Simulation summary

* MgO, V_O–N_O complex, defect charge 0, electron spin 1/2, point symmetry close to C_2v: PBEsol on HSE06 geometries net spin on all the Mg atoms 0.72 electrons, net spin on all the N atoms 0.06 electrons, net spin on all the O atoms 0.22 electrons